First-principles data

[HISS] orthorhombic Zr₂ZnN(001) surface (Cmcm), 4.4 Å film (remark: doubtful: it includes the strain energy of another functional's geometry): surface energy = 1.71 J/m²
[PET-OMAD-S (machine-learned potential)] La6As2P3S (C2/m), neutral As-on-P antisite (site 2 of 2), 36-atom cell, from the pure elements: formation energy = 0.11 eV
[PBEsol] monoclinic Ti₈C₃N₂ (C2/m), neutral C vacancy defect (site 1 of 2), 26-atom cell, from the pure elements: formation energy = 2.42 eV
[PBEsol] KTcO3 (P21/m), (001) surface, 13.0 Å film: calculated band gap = 0.94 eV
[PBEsol] PtPd4Cu4 (I4/mmm), neutral Pt-on-Cu antisite, 27-atom cell: density of states within about 0.4 eV of the Fermi level = 0.993 states/eV per atom
[HSE06] rhombohedral CdZn₆Te₇ (R3m), neutral Zn vacancy defect (site 5 of 6), 42-atom cell, from the pure elements (remark: doubtful: it includes the strain energy of another functional's geometry): formation energy = 3.18 eV
[PBEsol] tetragonal TbTiSi(100) surface (P4/nmm), 6.0 Å film: mean distance to the nearest neighbour = 2.689 Å, distance between the film's outermost nuclei = 3.959 Å, shortest distance between two atoms = 2.559 Å
[HSE06] CdHgZn6Se8 (P-42m), Sb substituting for Zn (site 1 of 3), 16.7% Sb: calculated widest gap near the Fermi level = 1.351 eV, calculated gap between filled and empty levels = 0.000 eV
[r2SCAN] orthorhombic Nb₂CN (Imm2): density of states within about 0.4 eV of the Fermi level = 0.487 states/eV per atom, shear modulus (Hill average) = 176.8 GPa, Young's modulus (Hill average) = 444.0 GPa, energy of mixing from NbN and NbC in the P-6m2 structure = -31.10 meV/atom, Poisson's ratio (Hill average) = 0.256, longitudinal speed of sound in a polycrystal = 8.275 km/s
[PBEsol] orthorhombic bismuth ferrite(100) surface, 11.1 Å film (remark: not the ground state; doubtful): work function = 4.45 eV; vs lab value: BiFeO3 (R3c): work function 4.8 eV
[r2SCAN] TaCuAl6 (P4/mmm), Zn substituting for Cu, 1 in 4: substitution energy = 0.42 eV
[HSE06] orthorhombic In₅GaP₂Sb₄ (Pmm2), Mg on the In site (site 4 of 5), 1 in 10 (remark: doubtful: the cell isn't fully relaxed): substitution energy = 0.28 eV
[r²SCAN+rVV10+SOC] Ti2TaW2Mo4 (C2/m), (100) surface, 12.7 Å film (remark: doubtful: it includes the strain energy of another functional's geometry): surface energy = 3.53 J/m²
[PBEsol] orthorhombic KPdH (Cmcm): electron effective mass = 0.47 electron masses
[r2SCAN] rhombohedral GeCr₂VSe₆ (R3): density of states within about 0.4 eV of the Fermi level = 0.307 states/eV per atom, spin polarisation near the Fermi level = 45.24 %, largest spin moment on one atom = 3.076 μB
[SOGGA] monoclinic LaTiNbO₆ (C2), N on the O site (site 2 of 6), 1 in 24 (remark: doubtful: it includes the strain energy of another functional's geometry): substitution energy = 5.44 eV
[r2SCAN] tetragonal CaMgLa₂(110) surface (P4/mmm), 14.1 Å film: surface energy = 0.69 J/m²
[SevenNet-l3i5 (machine-learned potential)] tetragonal Ti₂VFe(110) surface (P4/mmm), 8.3 Å film: surface energy = 1.71 J/m²
[PBEsol] cubic UIr₃(111) surface (Pm3̄m), 6.9 Å film: density of states within about 0.2 eV of the Fermi level = 1.366 states/eV per atom
[r2SCAN] tetragonal La₂FeZnC (P4/mmm), Ga on the Zn site, 16.7% Ga (remark: doubtful: the cells may be in different spin or electronic states, so their differences needn't come from the stated change): mean distance from the doped site to its 8 nearest neighbours = 3.249 Å
[optB88-vdW] orthorhombic BaSn₂F₅I (Pmma): calculated widest gap near the Fermi level = 2.399 eV, calculated gap between filled and empty levels = 2.399 eV
[LDA] hexagonal SrPt₃Al₂ (P6/mmm): density of states within about 0.4 eV of the Fermi level = 0.311 states/eV per atom
[r2SCAN] tetragonal Nb₃Al₅ (P4/mmm), Fe on the Al site (next to 6 Al and 6 Nb), 1 in 20: density of states within about 0.4 eV of the Fermi level = 0.401 states/eV per atom, spin polarisation near the Fermi level = -9.26 %, largest spin moment on one atom = 2.723 μB
[N12] rhombohedral Zn₅S₂SeTe₂(112̄0) surface (R3m), 6.0 Å film: ionization energy = 5.42 eV
[PBEsol] monoclinic Cs₃RbAu₂P₂ (Pm), neutral Au on the Cs site (site 1 of 3), 32-atom cell, from the pure elements: formation energy = 0.60 eV
[PBEsol] Ni5AsTe2, P substituting for As in a sheet, 1 in 4: work function = 4.18 eV
[PBEsol] tetragonal La₂MnPt₉ (P4/mmm), neutral Pt vacancy defect (site 2 of 4), 24-atom cell: density of states within about 0.4 eV of the Fermi level = 0.672 states/eV per atom, spin polarisation near the Fermi level = 11.16 %, net spin moment of the cell = 8.595 μB, largest spin moment on one atom = 3.821 μB
[AM05] VNi (P4/nmm), Co substituting for Ni, 1 in 16 (remark: doubtful: it includes the strain energy of another functional's geometry): substitution energy = 0.06 eV
[r2SCAN] antiperovskite La₃InO (Pm3̄m), Bi on the In site, 1 in 8: lattice constant a = 5.081 Å, mean distance from the doped site to its 12 nearest neighbours = 3.599 Å, change in volume per atom = -0.193 %
[PBEsol] AgCd2GaS4 (Pmn21), Co substituting for Ga, 1 in 4 (remark: doubtful: the moment doesn't fit the electron count, so bands are partly filled on this k-mesh): net spin moment of the cell = 3.849 μB, largest spin moment on one atom = 2.283 μB
[PBEsol] tetragonal SrRh₂SiGe (I4mm), Pb on the Ge site, 1 in 5: density of states within about 0.4 eV of the Fermi level = 0.357 states/eV per atom
[LDA] hexagonal Pd₂Ge (P6̄2m): calculated band gap = 0.00 eV